amorphous InGaZnO4, Ga atom (bonded to 5 O; 2.42 Å from the defect) at interstitial H (charge -1; as H on metal; nearest metals In at 1.7 Å, Ga at 2.4 Å, In at 2.6 Å, In at 3.1 Å and In at 3.2 Å); HSE06 on r2SCAN geometries (remark: such values missed their lab check; a learned potential made the glass; usually not the lowest form at this charge); quadrupole interaction constant C_Q of the ⁷¹Ga nucleus: 18.9 MHz